{"formula": "a-Ge₀.₂₈Te₀.₃₅Se₀.₃₇", "xc": "r2SCAN with HSE06's shift", "remark": "a learned potential made the glass; this method failed a lab check: Tauc gap, between like materials", "computed Tauc optical gap [eV]": 0.954}
{"formula": "amorphous In79Zn21 oxide", "xc": "r2SCAN with HSE06's shift", "remark": "a learned potential made the glass", "refractive index (633 nm)": 2.167}
{"formula": "amorphous Al89Hf6Zr5 oxide", "xc": "r2SCAN+rVV10", "remark": "a learned potential made the glass", "mass density ρm [g cm⁻³]": 3.824, "elastic modulus [GPa]": 167, "mean cation coordination number": 4.81, "mean bond length [angstrom]": 1.860, "formation energy [eV atom⁻¹]": -3.29}
{"formula": "amorphous Ge20As19Se37S24", "xc": "r2SCAN with HSE06's shift", "remark": "a learned potential made the glass; this method failed a lab check: Tauc gap, between like materials", "computed Tauc optical gap [eV]": 1.90}
{"formula": "a-Si₀.₃₆La₀.₁₄Te₀.₅O₁.₉₃", "xc": "r2SCAN+rVV10", "remark": "a learned potential made the glass", "mass density ρm [g cm⁻³]": 4.622, "elastic modulus [GPa]": 51.8, "mean cation coordination number": 4.47, "mean bond length [angstrom]": 1.983, "formation energy [eV atom⁻¹]": -2.11}
{"formula": "Ni₀.₈₂Ta₀.₁B₀.₀₈ metallic glass", "xc": "r2SCAN meta-GGA", "remark": "a learned potential made the glass", "mass density ρm [g cm⁻³]": 10.20, "average CN": 12.0, "mean bond length [angstrom]": 2.474, "formation energy [eV atom⁻¹]": -0.0560}
{"formula": "amorphous Hf49Zr34Te17 oxide", "xc": "r2SCAN+rVV10", "remark": "a learned potential made the glass", "mass density ρm [g cm⁻³]": 7.303, "elastic modulus [GPa]": 121, "mean cation coordination number": 6.01, "mean bond length [angstrom]": 2.101, "formation energy [eV atom⁻¹]": -3.24}
{"formula": "amorphous Sn52Ge30In18 oxide", "xc": "r2SCAN with HSE06's shift", "remark": "a learned potential made the glass", "refractive index (633 nm)": 2.019}
{"formula": "a-SiAlOxNy (Si:Al = 67:33, O:N = 58:42)", "xc": "r2SCAN+rVV10", "remark": "a learned potential made the glass", "mass density ρm [g cm⁻³]": 2.824, "elastic modulus [GPa]": 152, "mean cation coordination number": 4.05, "mean bond length [angstrom]": 1.734, "formation energy [eV atom⁻¹]": -2.14}
{"formula": "a-Ge₀.₄₈As₀.₀₅Te₀.₄₇", "xc": "r2SCAN with HSE06's shift", "remark": "a learned potential made the glass", "refractive index (1550 nm)": 4.792}
{"formula": "a-As₀.₁₃Te₀.₃₉Se₀.₄₈", "xc": "r2SCAN with HSE06's shift", "remark": "a learned potential made the glass", "refractive index (1550 nm)": 4.083}
{"formula": "a-Al₀.₅₅Ti₀.₂₉La₀.₁₆O₁.₆₄₅", "xc": "r2SCAN meta-GGA", "remark": "a learned potential made the glass", "static dielectric constant ε0": 15.3}